First-principles data

1. amorphous Ga-Zn oxide (Ga:Zn = 1:2), Zn atom (neighbours O at 1.92, 1.94 and 2.27 Å; H at 1.58 Å; nearest metal Zn at 2.73 Å; 1.58 Å from the defect) at interstitial H (charge -1; as H on metal; nearest metals Zn at 1.6 Å, Zn at 2.0 Å, Zn at 2.7 Å, Zn at 2.9 Å and Zn at 3.0 Å): r2SCAN meta-GGA (remark: not checked against measurements; a learned potential made the glass; usually not the lowest form at this charge; includes a lasting rearrangement of the glass; without the cell's charged background, about 0.2 eV higher per unit of positive charge; with the core hole its sign may differ) initial-state ΔBE(Zn 1s) vs. the Zn mean in the defect-free film 0.82 eV, Zn 1s binding energy shift without final-state effects, relative to the same atom in the absence of the defect 0.78 eV
2. amorphous indium gallium zinc oxide with an atomic ratio of In:Ga:Zn = 1:1:4, Zn atom (bonded to 4 O; 2.43 Å from the defect) at an O vacancy with one H 3.8 Å away (charge -1; as H on metal; the missing O was bonded to 1 In, 1 Ga and 2 Zn; the metals nearest to the vacant site are Zn at 1.6 Å, In at 1.6 Å, Zn at 2.1 Å, Zn at 2.4 Å and Ga at 2.9 Å): r2SCAN meta-GGA (remark: not checked against measurements; a learned potential made the glass; it may ionize in a larger cell; metals trap two of the electrons, and in HSE06 such forms are almost never as stable as charge +1; without the cell's charged background, about 0.2 eV higher per unit of positive charge; with the core hole its sign may differ) initial-state ΔBE(Zn 1s) vs. the Zn mean in the defect-free film 0.38 eV, Zn 1s binding energy shift without final-state effects, relative to the same atom in the absence of the defect 0.24 eV